{"formula": "PtPd5", "sg": "Cmmm", "xc": "r2SCAN meta-GGA", "volume [Å³/atom]": 15.0}
{"formula": "Ga4PAs2Sb", "sg": "I-4, #82", "xc": "LC-ωPBE", "volume [Å³/atom]": 22.3}